Calculated properties

According to GFN1-xTB (tight binding), ordered Ge0.25Si0.75 (P-4m2, #115) (+1.5% equibiaxial strain in (100)) (remark: doubtful: the gap is so narrow that the bands may be crossed or inverted) has a theoretical bandgap energy of 0.08 eV. At the DFT (PBE) level, ordered Si0.125Ge0.875 (Pmm2, #25) (+0.5% equibiaxial strain in (001)) shows an a-axis length of 4.059 Å, a b lattice parameter of 13.37 Å, a cell parameter along the c axis of 6.973 Å, a mass density of 4.707 g/cm^3, a nearest-neighbor distance averaged over all atoms of 2.468 Å and a shortest Si–neighbor distance in the first coordination shell of 2.409 Å. At the DFT (PBEsol) level, Ta5TiC3Si3 (Cm, #8) (-1.5% equibiaxial strain in (001)) shows an a-axis length of 19.06 Å, a b lattice parameter of 3.081 Å, a cell parameter along the c axis of 5.618 Å, a mass density of 11.06 g/cm^3, a nearest-neighbor distance averaged over all atoms of 2.227 Å and a shortest C–neighbor distance in the first coordination shell of 2.072 Å. According to DFT (PBE), thallium hexachlorostannate (Fm-3m, #225) (+0.8% equibiaxial strain in (110)) has a me* of 0.56 m0.